Si–Si bond cleavage in the silicon cluster model SiH2F-SiH3 by HF2⁻ in the presence of NH4⁺ in aqueous solution, microsolvated by 3 additional H2O, c(preassociated etchant) = 1 mol/L, associative path; ωB97M-V/SMD//B3LYP-D4 (remark: this method missed its lab check); electronic energy of the reactant complex relative to the separated reactants -31.7 kJ/mol; electronic energy of the first transition state relative to the separated reactants (Si-F forms and 2 H transfers) -20.7 kJ/mol; electronic energy of the first intermediate relative to the separated reactants (adduct) -43.3 kJ/mol; electronic energy of the second transition state relative to the separated reactants (Si-Si breaks) 27.1 kJ/mol; electronic energy of the second intermediate relative to the separated reactants (with the bond broken and a new group on the center) 18.7 kJ/mol; electronic energy of the third transition state relative to the separated reactants (Si-O forms and 3 H transfers) 27.3 kJ/mol
V–O bond cleavage in VO(OH)2-OVO(OH)2 (a cluster model of V2O5) by F⁻ in aqueous solution, extra explicit waters: 3, etchant: 1 M, path: new group binds to the metal first; ωB97M-V/SMD//B3LYP-D4 (remark: this method missed its lab check; a structure keeps a stray imaginary mode; includes the metal's uptake of water; the metal may hold too few waters; forms with a further bridge, which can be much lower, were left out); electronic energy of the reactant complex relative to the separated reactants -78.0 kJ/mol
aqueous cleavage of the Si-H bond of Si-H at a corner of a ten-atom cage cut from silicon and capped with H, as on a (111) face (a cluster model of silicon) by water (helped by NH3), with 3 extra explicit water molecules and 1 M etchant, via an associative route; ωB97M-V/SMD//B3LYP-D4 (remark: this method missed its lab check); electronic energy of the reactant complex relative to the separated reactants -27.6 kJ/mol; electronic energy of the first transition state relative to the separated reactants (Si-O forms and H transfer) 22.4 kJ/mol; electronic energy of the first intermediate relative to the separated reactants (adduct) -2.8 kJ/mol; electronic energy of the second transition state relative to the separated reactants (Si-H breaks) 62.8 kJ/mol; electronic energy of the second intermediate relative to the separated reactants (with the bond broken and a new group on the center) 46.9 kJ/mol; electronic energy of the third transition state relative to the separated reactants (H transfer) 53.5 kJ/mol
the aqueous cleavage of the Ti-O bond of Ti(OH)3-OTi(OH)3 (a cluster model of TiO2) by OH⁻, 6 further explicit waters, etchant at 1 mol/L, hydrolysis; ωB97M-V/SMD//B3LYP-D4 (remark: this method missed its lab check; includes the metal's uptake of water; the metal may hold too few waters; forms with a further bridge, which can be much lower, were left out); electronic energy of the reactant complex relative to the separated reactants -136.1 kJ/mol; electronic energy of the transition state relative to the separated reactants (Ti-O breaks) -100.5 kJ/mol; electronic energy of the product complex relative to the separated reactants -107.9 kJ/mol